DFT results

[r2SCAN] F on O's site in amorphous InGaZnO4 of low density (5.53 g/cm³), charge +1, as a fluoride ion, with F bonded to Ga at 1.86 Å, In at 2.24 Å (remark: a learned potential made the glass): highest harmonic wavenumber of the defect's atoms, with the host held = 476 cm-1, Bader charge of that F = -0.78 e